r²SCAN+DMFT at 600 K with a U on the anions, paramagnetic, at long wavelengths predicts that Al2VO5 [Cmcm, orthorhombic] (double counting: following, bands: r2scan, kelvin: 600, wavelength: 633) has a long-wave refractive index by DMFT of 1.852. PBEsol+DMFT at 600 K with a U on the anions, paramagnetic, at long wavelengths predicts that CoP2O7 [P21/c, monoclinic] (double counting: following, bands: pbesol, kelvin: 600, wavelength: 633) has a long-wave refractive index by DMFT of 2.168.